DFT results

Calculations on a sheet of hafnium(IV) selenide with TPSS yield a conduction band minimum below the vacuum level of 5.0 eV.
Calculations on a (001) film of muriate of potash (approx. thickness 12 Å, Na instead of the outermost K) with HSE06 hybrid DFT yield a conduction band minimum below the vacuum level of 1.8 eV.
With DFT (PBE), we obtain for a (010) film of ditantalum pentoxide (with a thickness of about 13 Å) a conduction band minimum below the vacuum level of 4.8 eV.
With optB86b-vdW, we obtain for a sheet of hafnium titanium sulfide Hf₂TiS₆ (space group C2/m, No. 12) (1L) a conduction band minimum below the vacuum level of 5.7 eV.
Calculations on the (11-20) surface of CdZnS2 (space group P3m1) (8.0 Å film) with HSE06@PBE yield a conduction band minimum below the vacuum level of 3.8 eV.
Calculations on a (112̄0)-oriented surface of wurtzite magnesium monoxide (space group P6₃mc, No. 186) (6.6-Å-thick slab) with vdW-DF-C09 yield a conduction band minimum below the vacuum level of 2.3 eV. In experiments on MgO (Fm-3m), the electron affinity is 0.85 eV.
With HSE06@PBE, we obtain for a (112̄0)-oriented surface of silver bismuth sulphide (space group R3̄m, No. 166) (8.0-Å-thick slab) a conduction band minimum below the vacuum level of 3.7 eV.
With HSE06 hybrid DFT, we obtain for a (101̄0)-oriented surface of ordered Ge₀.₇₅Sn₀.₂₅ (space group P3̄m1, No. 164) (H-terminated 10.8 Å slab) a conduction band minimum below the vacuum level of 3.7 eV.
With DFT (PBE), we obtain for a (001)-oriented surface of open-framework elemental silicon (Si24) (H-terminated 19.0 Å slab) a conduction band minimum below the vacuum level of 3.9 eV.
Calculations on the (11-20) surface of Cd2AsCl (space group R3m) (6.6 Å film) with PBE+D3(BJ) yield a conduction band minimum below the vacuum level of 3.8 eV.
With DFT (PBE), we obtain for a (010)-oriented surface of gallium aluminum antimonide GaAl₂Sb₃ (space group Cm, No. 8) (19.6-Å-thick slab) a conduction band minimum below the vacuum level of 4.1 eV.
With DFT (PBEsol), we obtain for a (101̄0)-oriented surface of ordered Sn₀.₂₅Si₀.₂₅Ge₀.₅ (space group P6₃mc, No. 186) (H-terminated 14.3 Å slab) a conduction band minimum below the vacuum level of 4.0 eV.
With DFT (PBE), we obtain for a (010)-oriented surface of hessite (disilver telluride) (9.1-Å-thick slab) a conduction band minimum below the vacuum level of 4.1 eV.
Calculations on the (10-10) surface of Pb6SeTe5 (space group P-3m1) (7.8 Å film) with r2SCAN meta-GGA yield a conduction band minimum below the vacuum level of 4.1 eV.
Calculations on a (110)-oriented surface of scandium gallium aluminum nitride ScGaAlN₃ (space group I4mm, No. 107) (8.6-Å-thick slab) with DFT (PBEsol) yield a conduction band minimum below the vacuum level of 2.6 eV.
With DFT (PBEsol), we obtain for the (11-20) surface of PbSnSeTe (space group R3m) (6.6 Å film) a conduction band minimum below the vacuum level of 4.1 eV.